First-principles data

At the r²SCAN+rVV10 level, Li/Ta co-substituted GaN in the layered hexagonal phase, kept flat, with cation-site fractions of 4.17% and 4.17%, respectively (stress-free, Ga44Li2Ta2N48 SQS supercell, one configuration) shows a mean atomic charge of Ga from Bader analysis of 1.70 e, a mean atomic charge of Li from Bader analysis of 0.88 e, a mean atomic charge of Ta from Bader analysis of 2.57 e and a mean atomic charge of N from Bader analysis of -1.70 e.
According to r²SCAN+rVV10, Mg/Si co-substituted GaN in the layered hexagonal phase, kept flat, with cation-site fractions of 8.33% and 8.33%, respectively (on a wurtzite-phase (0001) template at +2% epitaxial strain, single quasirandom Ga40Mg4Si4N48 supercell) has a mean atomic charge of Ga from Bader analysis of 1.70 e, a mean atomic charge of Mg from Bader analysis of 1.70 e, a mean atomic charge of Si from Bader analysis of 3.13 e and a mean atomic charge of N from Bader analysis of -1.82 e.